DFT results

In5P4Sb [R3m] by PET-OMat-S+D3(BJ) (machine-learned potential) (remark: doubtful: the cell is unstable against strain in DFT) -> elastic constant C44 21.34 GPa, Poisson's ratio (Hill average) 0.308, Vickers hardness (empirical estimate) 3.767 GPa, longitudinal speed of sound in a polycrystal 4.241 km/s, transverse speed of sound in a polycrystal 2.235 km/s, elastic Debye temperature 247.2 K
CN2Ti3 [P-3m1] by PET-MAD-S 1.6 (machine-learned potential) -> elastic constant C44 189.0 GPa
Al2AsP [R3m] by PET-OMAD-S (machine-learned potential) -> elastic constant C44 33.56 GPa, Poisson's ratio (Hill average) 0.281, Vickers hardness (empirical estimate) 5.819 GPa, longitudinal speed of sound in a polycrystal 6.427 km/s, transverse speed of sound in a polycrystal 3.545 km/s, elastic Debye temperature 422.1 K
zinc germanium nitride [R3m] by PET-MAD-S 1.6 (machine-learned potential) -> elastic constant C44 78.64 GPa, Poisson's ratio (Hill average) 0.266, longitudinal speed of sound in a polycrystal 6.818 km/s, transverse speed of sound in a polycrystal 3.850 km/s, elastic Debye temperature 564.6 K
AsPSiZn [R3m] by PET-OMat-S (machine-learned potential) -> elastic constant C44 36.24 GPa, Poisson's ratio (Hill average) 0.246, longitudinal speed of sound in a polycrystal 5.532 km/s, transverse speed of sound in a polycrystal 3.209 km/s, elastic Debye temperature 383.8 K
O11Ta2W2 [R-3m] by PBE+D3(BJ) -> elastic constant C44 17.43 GPa, highest zone-centre vibration of the computed cell 1043 cm⁻¹, Poisson's ratio (Hill average) 0.287
calcite-type scandium borate [R-3c] by MACE-MPA-0 (machine-learned potential) -> elastic constant C44 64.82 GPa, Poisson's ratio (Hill average) 0.285, longitudinal speed of sound in a polycrystal 8.672 km/s, transverse speed of sound in a polycrystal 4.758 km/s, elastic Debye temperature 725.5 K
N3NbTa2 [P-6] by MACE-MPA-0 (machine-learned potential) -> elastic constant C44 95.96 GPa
LaLuO6ScY [R3] by SevenNet-l3i5 (machine-learned potential) -> elastic constant C44 40.98 GPa, highest zone-centre vibration of the computed cell 568.6 cm⁻¹, energy of mixing from Y2LuScO6 and La2LuScO6 in the R3 structure -7.740 meV/atom, Poisson's ratio (Hill average) 0.288, longitudinal speed of sound in a polycrystal 5.786 km/s, transverse speed of sound in a polycrystal 3.157 km/s
SSb2SeTe [R3m] by MACE-MPA-0+D3(BJ) (machine-learned potential) -> elastic constant C44 23.57 GPa, Poisson's ratio (Hill average) 0.322
HgSSeZn [R3m] by MACE-MPA-0 (machine-learned potential) -> elastic constant C44 16.06 GPa
CIn2S [R3m] by MACE-MPA-0 (machine-learned potential) -> elastic constant C44 7.01 GPa
iron palladium [R-3m] by MEAM (force field) -> elastic constant C44 30.84 GPa
Al2CuIr [P63mc] by PET-OMat-S (machine-learned potential) -> elastic constant C44 33.19 GPa
Al3As4Ga2Sb [R3m] by PET-OMat-S (machine-learned potential) -> elastic constant C44 32.93 GPa
B4N3P [P3m1] by PET-MAD-S 1.6 (machine-learned potential) -> elastic constant C44 237.6 GPa, Poisson's ratio (Hill average) 0.164, Vickers hardness (empirical estimate) 36.62 GPa, longitudinal speed of sound in a polycrystal 13.36 km/s, transverse speed of sound in a polycrystal 8.468 km/s, elastic Debye temperature 1440 K
AlAs4B3Ga4N4 [P3m1] by PET-OMat-S (machine-learned potential) -> elastic constant C44 55.55 GPa, highest zone-centre vibration of the computed cell 825.9 cm⁻¹, energy of mixing from GaAlNAs and GaBNAs in the P3m1 structure 39.28 meV/atom
GeHfO8SiSn [I-4] by MACE-MPA-0 (machine-learned potential) -> elastic constant C44 60.26 GPa, highest zone-centre vibration of the computed cell 817.8 cm⁻¹, energy of mixing from HfSnGe2O8 and HfSnSi2O8 in the I-4 structure 6.138 meV/atom, Poisson's ratio (Hill average) 0.331, longitudinal speed of sound in a polycrystal 6.800 km/s, transverse speed of sound in a polycrystal 3.416 km/s
C2Hf5N3 [R-3m] by PET-OMAD-S (machine-learned potential) -> elastic constant C44 192.9 GPa
InAl3O6 [R3] by SevenNet-l3i5 (machine-learned potential) -> elastic constant C44 94.54 GPa, Poisson's ratio (Hill average) 0.277, longitudinal speed of sound in a polycrystal 8.294 km/s, transverse speed of sound in a polycrystal 4.606 km/s, elastic Debye temperature 715.3 K
AuCu3Pd2Sn6 [R3] by PET-MAD-S 1.6 (machine-learned potential) -> elastic constant C44 41.91 GPa, highest zone-centre vibration of the computed cell 219.9 cm⁻¹, energy of mixing from AuCuSn2 and PdCuSn2 in the R3 structure -5.164 meV/atom, Poisson's ratio (Hill average) 0.372, longitudinal speed of sound in a polycrystal 3.634 km/s, transverse speed of sound in a polycrystal 1.641 km/s
Cd4Hg2S5Se [P3m1] by PBEsol -> elastic constant C44 14.22 GPa, highest zone-centre vibration of the computed cell 290.3 cm⁻¹, energy of mixing from Cd2HgS3 and Cd2HgSe3 in the P3m1 structure 8.048 meV/atom, Poisson's ratio (Hill average) 0.372, longitudinal speed of sound in a polycrystal 3.708 km/s, transverse speed of sound in a polycrystal 1.676 km/s
HfRu2Sc [P4/mmm] by PET-OMAD-S (machine-learned potential) -> elastic constant C44 53.90 GPa, Poisson's ratio (Hill average) 0.305, longitudinal speed of sound in a polycrystal 4.894 km/s, transverse speed of sound in a polycrystal 2.594 km/s, elastic Debye temperature 341.5 K
NiPdSi [P3m1] by SevenNet-0 (machine-learned potential) -> elastic constant C44 29.58 GPa, Poisson's ratio (Hill average) 0.433, longitudinal speed of sound in a polycrystal 4.461 km/s, transverse speed of sound in a polycrystal 1.531 km/s, elastic Debye temperature 218.4 K
Pb5S4Se [R-3m] by PET-MAD-S 1.6 (machine-learned potential) -> elastic constant C44 41.31 GPa, Poisson's ratio (Hill average) 0.292, longitudinal speed of sound in a polycrystal 3.444 km/s, transverse speed of sound in a polycrystal 1.867 km/s, elastic Debye temperature 205.9 K
HfTi4N5 [R-3m] by PET-OMAD-S (machine-learned potential) -> elastic constant C44 196.4 GPa, Poisson's ratio (Hill average) 0.249
Pb6SeTe5 [P-3m1] by MACE-MPA-0 (machine-learned potential) -> elastic constant C44 30.59 GPa, Poisson's ratio (Hill average) 0.275, longitudinal speed of sound in a polycrystal 2.916 km/s, transverse speed of sound in a polycrystal 1.624 km/s, elastic Debye temperature 165.4 K
Al2GaO6Sc [R3] by SevenNet-0 (machine-learned potential) -> elastic constant C44 71.46 GPa, Poisson's ratio (Hill average) 0.273, longitudinal speed of sound in a polycrystal 8.094 km/s, transverse speed of sound in a polycrystal 4.523 km/s, elastic Debye temperature 694.3 K
chalcopyrite MgSiAs2 [I-42d] by PET-OMat-S (machine-learned potential) -> elastic constant C44 41.77 GPa, Poisson's ratio (Hill average) 0.284, longitudinal speed of sound in a polycrystal 5.258 km/s, transverse speed of sound in a polycrystal 2.887 km/s, elastic Debye temperature 331.7 K
AsISn2 [R-3m] by PET-MAD-S 1.6 (machine-learned potential) -> elastic constant C44 24.45 GPa
AlAsGa2Sb2 [P3m1] by SevenNet-l3i5 (machine-learned potential) -> elastic constant C44 18.79 GPa, Poisson's ratio (Hill average) 0.295, Vickers hardness (empirical estimate) 3.032 GPa, longitudinal speed of sound in a polycrystal 3.783 km/s, transverse speed of sound in a polycrystal 2.041 km/s, elastic Debye temperature 223.8 K
CdO6Sn2Zn [R3] by SevenNet-0 (machine-learned potential) -> elastic constant C44 19.79 GPa, Poisson's ratio (Hill average) 0.381, longitudinal speed of sound in a polycrystal 5.160 km/s, transverse speed of sound in a polycrystal 2.259 km/s, elastic Debye temperature 325.3 K